Computed values

| compound | symmetry | case | functional | remark | result |
|---|---|---|---|---|---|
| trigonal NiKO6I | P312 | -1.2% uniaxial strain along [0001] | PBEsol | - | optical transition energy (median) 3.410 eV; strain energy Es 0.526 meV per atom; uniaxial stress (+ tensile, − compressive) -0.645 GPa |
| orthorhombic Mg2AsN3 | Cmc21 | +3.38% shear strain between [100] and [001] | HSE06+BSE | - | optical transition energy (median) 7.793 eV |
| tetragonal CdBa2Se2F2 | P-4m2 | +3.6% shear strain between [100] and [001] | r2SCAN | - | optical transition energy (median) 6.058 eV; strain energy Es 3.189 meV per atom; τ 1.125 GPa |
| trigonal H2Ca2O3 | P-3m1 | -1.6% uniaxial strain along [11-20] | r2SCAN+rVV10 | - | optical transition energy (median) 10.50 eV; strain energy Es 1.333 meV per atom; uniaxial stress (+ tensile, − compressive) -1.986 GPa |
| rhombohedral TaBiBa2O6 | R-3 | at 2 GPa | G0W0+BSE | - | optical transition energy (median) 6.246 eV |
| monoclinic NbInO4 | - | - | LAK | - | optical transition energy (median) 7.232 eV |
| In2AlP2As | P3m1 | - | LAK | - | optical transition energy (median) 4.920 eV |
| MgGa2SnN4 | Amm2 | - | HSE06 | - | optical transition energy (median) 8.179 eV; ΔE relative to the I-42m configuration 65.86 meV per atom |
| rhombohedral PtN2O2 | R-3m | -1.2% uniaxial strain along [1-100] | r2SCAN+D3(BJ) | - | optical transition energy (median) 5.543 eV; strain energy Es 1.302 meV per atom; uniaxial stress (+ tensile, − compressive) -2.303 GPa |
| Be6CdHgS8 | F-43m | - | r2SCAN-L | - | optical transition energy (median) 6.948 eV |
| trigonal Al3B3N3SbP2 | P31m | - | PBEsol+D3(BJ) | - | optical transition energy (median) 5.152 eV |
| monoclinic SrSbO3 | C2/m | - | r2SCAN | - | optical transition energy (median) 6.273 eV |
| rhombohedral WHgF6 | R-3 | - | HSE06+BSE | - | optical transition energy (median) 4.485 eV |
| monoclinic NbCuO3 | P21/c | - | PBEsol | doubtful: two programs disagree under PBEsol | optical transition energy (median) 3.168 eV |
| InS | Pnnm | - | PBEsol | doubtful: it relaxed to a cell whose proportions differ from the given one's by over 8% | optical transition energy (median) 3.754 eV |
| 4H-SnS2 | - | +2% uniaxial strain along [11-20], other dimensions held | HSE06+BSE | - | optical transition energy (median) 5.545 eV |